{"compound": "trigonal SrZnAsO", "space_group": "#164", "method": "r2SCAN", "298 K rms displacement ⟨u_c²⟩^(1/2) of oxygen atoms [Å]": 0.080, "O RMS displacement ⊥ c at 298 K [Å]": 0.097}
{"compound": "monoclinic Cu2HgSiSeS3", "space_group": "#8", "method": "r²SCAN + SOC", "remark": "The undoped crystal's own electrons and holes change the coefficient by 10 μV/K or more up to 10¹⁸ per cm³ at 600 K and up to 10¹⁹ at 900 K, and the second set's often at heavier doping and lower temperature too. Those values, of which some even have their sign reversed, hang on the gap, and on giving electrons and holes the same relaxation time. r2SCAN usually makes a gap too narrow. HSE06 gives these bands a gap of 1.39 eV", "S (undoped, τ ∝ 1/DOS, 300 K) [uV/K]": -964, "S (undoped, τ ∝ 1/DOS, 600 K) [uV/K]": -461, "S (undoped, τ ∝ 1/DOS, 900 K) [uV/K]": -288}
{"compound": "forsterite (Mg2SiO4)", "method": "r2SCAN", "elastic compliance S11 at 0 K [1/TPa]": 5.86, "elastic compliance S22 at 0 K [1/TPa]": 4.97, "elastic compliance S33 at 0 K [1/TPa]": 3.40, "elastic compliance S12 at 0 K [1/TPa]": -1.53, "elastic compliance S13 at 0 K [1/TPa]": -0.86, "elastic compliance S23 at 0 K [1/TPa]": -0.72}
{"compound": "tetragonal SrNb4O6", "space_group": "#123", "system": "evaluated at temperature T = 600 K", "method": "r2SCAN", "median velocity of phonons carrying heat along the best-conducting direction [km s⁻¹]": 2.4, "median phonon scattering time for heat-carrying modes in the direction of best heat conduction [ps]": 1.4}